First-principles data

AgCuIn2Sn2S8 (Imm2, no. 44), neutral vacancy on the sulfur sublattice (next to 1 Cu, 2 In and 1 Sn), 28-atom cell, from the pure elements
functional: MACE-MPA-0 (machine-learned potential)
formation energy: 1.58 eV

Hg2Zn4SeTe5 (P3m1, no. 156), neutral vacancy on the tellurium sublattice (site 3 of 5), 36-atom cell, from the pure elements
functional: DFT (PBEsol)
remark: doubtful: the cell, or its vacuum, may be too small for this result
formation energy: 1.86 eV

ordered SnS1.5Se0.25Te0.25 (P3m1, no. 156), neutral vacancy on the sulfur sublattice (site 5 of 6), 36-atom cell, from the pure elements
functional: r²SCAN+D3(BJ)
formation energy: 1.84 eV

AcOH (R-3m, no. 166), neutral interstitial actinium, 24-atom cell, from the pure elements
functional: PET-OMat-S (machine-learned potential)
formation energy: 5.26 eV

Cd2HgS3 (Cm), neutral Cd vacancy (site 2 of 4), 36-atom cell, from the pure elements
functional: DFT (PBEsol)
formation energy: 3.71 eV

TiFeSi (Pnma, no. 62), neutral vacancy on the silicon sublattice, 24-atom cell, from the pure elements
functional: SevenNet-l3i5 (machine-learned potential)
formation energy: 3.47 eV

Ta4VGe3 (C2/c, no. 15), neutral germanium-on-tantalum antisite defect, 32-atom cell, from the pure elements
functional: DFT (PBEsol)
formation energy: 1.74 eV

CdZnO2 (Cmmm), neutral O vacancy (next to 2 Zn), 32-atom cell, from the pure elements
functional: r2SCAN meta-GGA
formation energy: 3.41 eV

TiSiC2 (P-4m2, no. 115), neutral hydrogen interstitial defect, 32-atom cell, from the pure elements
functional: MS-PBEl
remark: doubtful: it includes the strain energy of another functional's geometry
formation energy: 0.90 eV

SiBiTe3, neutral Te vacancy in a sheet, 30-atom cell, from the pure elements
functional: r2SCAN meta-GGA
formation energy: 1.74 eV

CaCu2Ga3 (P6/mmm, no. 191), neutral gallium-on-copper antisite defect, 36-atom cell, from the pure elements
functional: r2SCAN meta-GGA
formation energy: 0.57 eV

In6ReO12 (R-3), neutral O vacancy (4-fold site), 38-atom cell, from the pure elements
functional: r2SCAN meta-GGA
formation energy: 3.61 eV

Na3POS3 (Cmc21), neutral O interstitial, 32-atom cell, from the pure elements
functional: DFT (PBEsol)
formation energy: -1.11 eV

ordered InSe0.75S0.25 (Pmm2, no. 25), neutral lithium interstitial defect, 32-atom cell, from the pure elements
functional: DFT-LDA
remark: doubtful: it includes the strain energy of another functional's geometry
formation energy: -0.91 eV

ordered Ba0.75Ca0.25Te (P2/c, no. 13), neutral argon interstitial defect, 32-atom cell, from the pure elements
functional: r²SCAN+D4
remark: doubtful: it includes the strain energy of another functional's geometry
formation energy: 1.99 eV

Sr2Pt4AlSi3 (P-4m2, no. 115), neutral vacancy on the platinum sublattice (site 1 of 3), 30-atom cell, from the pure elements
functional: PET-OMat-S (machine-learned potential)
formation energy: 1.86 eV

ordered In0.4Al0.6P0.2Sb0.8 (Imm2, no. 44), neutral phosphorus-on-antimony antisite defect (site 1 of 4), 50-atom cell, from the pure elements
functional: r²SCAN+D4
remark: doubtful: it includes the strain energy of another functional's geometry
formation energy: -0.29 eV

CaPd4Al6 (P-6m2, no. 187), neutral interstitial aluminum, 33-atom cell, from the pure elements
functional: r²SCAN+SOC
remark: doubtful: it includes the strain energy of another functional's geometry
formation energy: 1.23 eV

Ti5Se8 (C2/m), neutral Se vacancy (site 1 of 3), 26-atom cell, Se-rich
functional: HSE06 hybrid DFT
remark: doubtful: it includes the strain energy of another functional's geometry
formation energy: 3.21 eV

La2Sc2Bi2P (I4/mmm, no. 139), neutral vacancy on the lanthanum sublattice, 35-atom cell, from the pure elements
functional: r²SCAN+SOC
remark: doubtful: it includes the strain energy of another functional's geometry
formation energy: 1.82 eV

YSc5AlN7 (Cm, no. 8), neutral vacancy on the scandium sublattice (site 4 of 5), 42-atom cell, from the pure elements
functional: AM05
remark: doubtful: it includes the strain energy of another functional's geometry
formation energy: 9.25 eV

PtPdAgB (R3m), neutral Pd-on-Ag antisite, 28-atom cell, from the pure elements
functional: PET-MAD-S 1.6 (machine-learned potential)
formation energy: 0.09 eV

ordered GeS0.125Se0.75Te0.125 (P1, no. 1), neutral vacancy on the selenium sublattice (site 1 of 6), 32-atom cell, from the pure elements
functional: optB88-vdW
remark: doubtful: it includes the strain energy of another functional's geometry
formation energy: 2.23 eV

Rh2CuSi (P4/mmm, no. 123), neutral silicon-on-copper antisite defect, 32-atom cell, from the pure elements
functional: SevenNet-l3i5 (machine-learned potential)
formation energy: -1.41 eV

Sr4YTe5 (I4/m, no. 87), neutral yttrium-on-tellurium antisite defect (next to 4 Sr and 2 Y), 30-atom cell, from the pure elements
functional: PET-OMAD-S (machine-learned potential)
formation energy: 6.81 eV

HfMoAs (P31m, no. 157), neutral hydrogen interstitial defect, 27-atom cell, from the pure elements
functional: HSE06 hybrid DFT
remark: doubtful: it includes the strain energy of another functional's geometry
formation energy: -0.16 eV

TaW5Mo2 (I4/mmm, no. 139), neutral vacancy on the tungsten sublattice (next to 8 W), 32-atom cell, from the pure elements
functional: r²SCAN-L
remark: doubtful: it includes the strain energy of another functional's geometry
formation energy: 4.02 eV

ordered In0.125Ga0.75Al0.125P (P1, no. 1), neutral vacancy on the gallium sublattice (site 4 of 6), 32-atom cell, from the pure elements
functional: vdW-DF-cx
remark: doubtful: it includes the strain energy of another functional's geometry
formation energy: 2.76 eV

Ti3CS (Cmcm), neutral C vacancy, 30-atom cell, from the pure elements
functional: r²SCAN+D3(BJ)-ATM
formation energy: 2.53 eV

Hf3Zr2CN4 (R3m, no. 160), neutral vacancy on the hafnium sublattice (site 3 of 3), 30-atom cell, from the pure elements
functional: DFT-LDA
remark: doubtful: it includes the strain energy of another functional's geometry
formation energy: 4.02 eV

Ge7C (P-43m), neutral Ge vacancy (next to 1 C), 32-atom cell, C-rich
functional: DFT (PBEsol)
formation energy: 1.94 eV

IrNi3Si4 (R3, no. 146), neutral vacancy on the iridium sublattice, 32-atom cell, from the pure elements
functional: HSE06 hybrid DFT
remark: doubtful: it includes the strain energy of another functional's geometry
formation energy: 2.61 eV